First-principles data

Calculations on Si: silicon with 3 P added and 4 Si removed, in charge state +1, structure eaf1fb with PBEsol yield a net change in energy since the start of -1.27 eV.